Simulation summary

DFT-PBEsol run on Hf2TiO6 [I4/mmm, #139], lattice fixed to that of Hf2ZrO6 finished: ⟨d_NN⟩ = 2.173 angstrom, average distance from the Ti site to its 8 nearest neighbors = 2.157 angstrom
DFT-PBE run on Cd3PbS2Se2 [Pm, #6], lattice fixed to that of Cd3HgS2Se2 finished: ⟨d_NN⟩ = 2.569 angstrom, average distance from the Pb site to its 4 nearest neighbors = 2.813 angstrom
r2SCAN+D3(BJ) run on SnWS3Se [P3m1, #156], (0001)-plane biaxial strain: +2%, cell clamped out of plane finished: ⟨d_NN⟩ = 2.541 angstrom, shortest Sn nearest-neighbour distance = 2.569 angstrom, distance from Sn to its farthest first-shell neighbor = 2.575 angstrom
DFT-PBE run on HfNbIr2O8 [C2/m], +2% uniaxial strain along [001], other dimensions held finished: ⟨d_NN⟩ = 2.031 angstrom, shortest O nearest-neighbour distance = 2.008 angstrom, distance from O to its farthest first-shell neighbor = 2.117 angstrom